At the TASK on r2SCAN geometries level, cubic BN (F-43m) containing 1.3×10²¹ cm⁻³ substitutional Si on N sites (1.56% site fraction) (ordered neutral dopants, r2SCAN lattice parameters of the pristine host, site symmetry 3m, spin-orbit coupling neglected) (remark: not checked against measurements; another form is close in energy, and other methods may prefer it) shows a calculated average energy of the next-to-lowest minority-spin dopant-induced band in the gap, from the valence band edge of 2.81 eV, a calculated bottom of the second-lowest minority-spin impurity band in the gap above the valence band edge of 2.55 eV, a calculated upper band edge of the second-lowest minority-spin defect band in the gap, relative to the valence band top of 3.03 eV, a filling of the second-lowest minority-spin impurity band in the gap of 0.0 %, a fraction on Si of the second-lowest minority-spin impurity band in the band gap of 27 % and a site-projected weight on the neighbors of Si (second in-gap impurity band from the bottom, minority spin) of 32 %.

At the r²SCAN level, Cd-substituted 4H-SiC (P63mc, dopant concentration 7.6×10²⁰ cm⁻³, 1.56% of C positions) (ordered neutral h-site dopants, 4 Si neighbors, undoped-host lattice (r2SCAN), site sym. 3m, w/o SOC) (remark: not checked against measurements) shows a calculated average energy of the next-to-lowest minority-spin dopant-induced band in the gap, from the valence band edge of 2.44 eV, a calculated bottom of the second-lowest minority-spin impurity band in the gap above the valence band edge of 2.17 eV, a calculated upper band edge of the second-lowest minority-spin defect band in the gap, relative to the valence band top of 2.66 eV, a filling of the second-lowest minority-spin impurity band in the gap of 0.0 %, a fraction on Cd of the second-lowest minority-spin impurity band in the band gap of 28 % and a site-projected weight on the neighbors of Cd (second in-gap impurity band from the bottom, minority spin) of 29 %.

According to HSE06 on r2SCAN geometries, cubic BN (F-43m) containing 2.7×10²¹ cm⁻³ substitutional Cd on B sites (3.12% site fraction) (periodically doped with neutral impurities, r2SCAN cell parameters from before doping, excluding SOC) (remark: not checked against measurements; the valence band edge is ill-defined) has a calculated average energy of the next-to-lowest minority-spin dopant-induced band in the gap, from the valence band edge of 0.97 eV, a calculated bottom of the second-lowest minority-spin impurity band in the gap above the valence band edge of 0.86 eV, a calculated upper band edge of the second-lowest minority-spin defect band in the gap, relative to the valence band top of 1.10 eV, a filling of the second-lowest minority-spin impurity band in the gap of 52 %, a fraction on Cd of the second-lowest minority-spin impurity band in the band gap of 20 % and a site-projected weight on the neighbors of Cd (second in-gap impurity band from the bottom, minority spin) of 43 %.

At the r²SCAN level, O-substituted 4H-SiC (P63mc, 2.78% of Si atoms replaced, dopant density 1.3×10²¹ cm⁻³) (periodic dopant array (neutral), hexagonal site, first shell 4 C, lattice not relaxed for doping (undoped r2SCAN), Cs point group at the site, without SOC) (remark: not checked against measurements; another form is close in energy, and other methods may prefer it) shows a calculated average energy of the next-to-lowest minority-spin dopant-induced band in the gap, from the valence band edge of 2.44 eV, a calculated bottom of the second-lowest minority-spin impurity band in the gap above the valence band edge of 2.16 eV, a calculated upper band edge of the second-lowest minority-spin defect band in the gap, relative to the valence band top of 2.78 eV, a filling of the second-lowest minority-spin impurity band in the gap of 0.0 %, a fraction on O of the second-lowest minority-spin impurity band in the band gap of 10 % and a site-projected weight on the neighbors of O (second in-gap impurity band from the bottom, minority spin) of 47 %.

At the r²SCAN level, Hg-substituted GaN (P63mc, Ga-site dopant fraction 6.25%, dopant concentration 2.7×10²¹ cm⁻³) (periodically doped with neutral impurities, r2SCAN cell parameters from before doping, excluding SOC) (remark: not checked against measurements; the valence band edge is ill-defined) shows a calculated average energy of the next-to-lowest minority-spin dopant-induced band in the gap, from the valence band edge of 0.60 eV, a calculated bottom of the second-lowest minority-spin impurity band in the gap above the valence band edge of 0.22 eV, a calculated upper band edge of the second-lowest minority-spin defect band in the gap, relative to the valence band top of 0.85 eV, a filling of the second-lowest minority-spin impurity band in the gap of 15 %, a fraction on Hg of the second-lowest minority-spin impurity band in the band gap of 20 % and a site-projected weight on the neighbors of Hg (second in-gap impurity band from the bottom, minority spin) of 63 %.

At the LAK on r2SCAN geometries level, cubic BN (F-43m) with Cd on 6.25% of the B sites (5.3×10²¹ cm⁻³) (periodic array of neutral dopants, at the undoped r2SCAN lattice, no spin-orbit coupling) (remark: not checked against measurements; its carriers are neither clearly free nor bound; the valence band edge is ill-defined) shows a calculated average energy of the next-to-lowest minority-spin dopant-induced band in the gap, from the valence band edge of 0.71 eV, a calculated bottom of the second-lowest minority-spin impurity band in the gap above the valence band edge of 0.55 eV, a calculated upper band edge of the second-lowest minority-spin defect band in the gap, relative to the valence band top of 1.03 eV, a filling of the second-lowest minority-spin impurity band in the gap of 52 %, a fraction on Cd of the second-lowest minority-spin impurity band in the band gap of 21 % and a site-projected weight on the neighbors of Cd (second in-gap impurity band from the bottom, minority spin) of 45 %.

According to TASK on r2SCAN geometries, cubic BN (F-43m) with Cd on 1.56% of the B sites (1.3×10²¹ cm⁻³) (periodic array of neutral dopants, at the undoped r2SCAN lattice, no spin-orbit coupling) (remark: not checked against measurements; the valence band edge is ill-defined) has a calculated average energy of the next-to-lowest minority-spin dopant-induced band in the gap, from the valence band edge of 0.74 eV, a calculated bottom of the second-lowest minority-spin impurity band in the gap above the valence band edge of 0.63 eV, a calculated upper band edge of the second-lowest minority-spin defect band in the gap, relative to the valence band top of 0.84 eV, a filling of the second-lowest minority-spin impurity band in the gap of 51 %, a fraction on Cd of the second-lowest minority-spin impurity band in the band gap of 20 % and a site-projected weight on the neighbors of Cd (second in-gap impurity band from the bottom, minority spin) of 42 %.

According to TASK on r2SCAN geometries, GaN (space group P6_3mc) doped with 6.1×10²⁰ cm⁻³ of Sn replacing 1.39% of the N atoms (periodically doped with neutral impurities, r2SCAN cell parameters from before doping, excluding SOC) (remark: not checked against measurements) has a calculated average energy of the next-to-lowest minority-spin dopant-induced band in the gap, from the valence band edge of 1.76 eV, a calculated bottom of the second-lowest minority-spin impurity band in the gap above the valence band edge of 1.69 eV, a calculated upper band edge of the second-lowest minority-spin defect band in the gap, relative to the valence band top of 1.82 eV, a filling of the second-lowest minority-spin impurity band in the gap of 50 %, a fraction on Sn of the second-lowest minority-spin impurity band in the band gap of 36 % and a site-projected weight on the neighbors of Sn (second in-gap impurity band from the bottom, minority spin) of 24 %.